Calculated properties

Compound  Symmetry  Theory  Result
Pd3PtGe2Si2  Pm  PBE  mean interatomic distance between platinum and its 10 nearest neighbouring atoms 2.716 Å; mean interatomic distance between palladium and its 10 nearest neighbouring atoms 2.729 Å
Pd2Pt2GeSi3  #6  PBE  mean interatomic distance between platinum and its 10 nearest neighbouring atoms 2.707 Å; mean interatomic distance between palladium and its 10 nearest neighbouring atoms 2.711 Å
Pt4GeSi3  #6  PBE  mean interatomic distance between platinum and its 10 nearest neighbouring atoms 2.719 Å